Calculated properties

We ran DFT-LDA on Sn2ZnMgSe3Te [No. 8] (remark: doubtful: the cell and its end members may not have kept one structure) and found that its enthalpy of mixing ΔH_mix from the Cm end members Mg2Sn2Se3Te and Zn2Sn2Se3Te is 10.62 meV per atom.